Simulation summary

Compound; Symmetry; System; Theory; Valence band maximum below the vacuum level [eV]
massicot (lead(II) oxide); -; 2D sheet, 1 layer thick; PBE+D3(BJ); 4.77
ordered Ge0.5Si0.5O2; #4; (001) facet, film thickness 14.3 Å; DFT (PBE); 8.07